First-principles data

| Crystal | Symmetry | Case | Method | Remark | Result |
|---|---|---|---|---|---|
| α-cristobalite SiO2(101) with a single-silanol density of 4.9 nm⁻² | - | band of the antisymmetric N-C stretch of CH3 bonded to N (mixed with the skeletal bend at Si bonded to C, two N and O; the higher in wavenumber of 2 such; one mode per cell) at the reacting site after the step O-H* + SiMe2(NMe2)2 → O-SiMe(NMe2)2* + CH4, 1.6 nm² cell | rev-vdW-DF2 | the product may have lower forms | mean length of the stretching bonds 1.453 Å |
| IGZO | P2/m, No. 10 | complex formed by a vacant In site and N substituting for O, Ga and Zn ordered in rows, charge +4, C1 symmetry, local vibrational mode: the highest of 5 | HSE06 at r²SCAN's lattice | its lab check passed, but had no case like this; the structure may be metastable in r2SCAN | harmonic wavenumber 1581 cm-1 |
| CHC adsorbed on Ru(0001) precovered with 11.8 O per nm² | - | 1.02 nm² cell | rev-vdW-DF2 | this method missed its lab check on clean surfaces | formation energy (against CH4(g) and H2(g)) 3.64 eV; change in adsorption energy from the clean surface (positive if weaker) 1.81 eV |
| Mo(CH3NCH2)(N(CH3)2) on Mo(110) | - | - | RPBE//rev-vdW-DF2 | the same calculation in rev-vdW-DF2 missed its lab check | formation energy (against Mo(s), CH4(g), NH3(g) and H2(g)) 4.12 eV |